Simulation summary

[TASK] Zn on In's site near the interface of amorphous Al2O3 on bixbyite In2O3(001), 3.9 Å into the bixbyite In2O3 from interface 1 (remark: one site in one model; shallow levels aren't counted): stable charge state with the Fermi level at the valence band maximum of bixbyite In₂O₃ = 0.00 e, equilibrium charge state (E_F at the CBM of bixbyite-type In₂O₃) = -1 e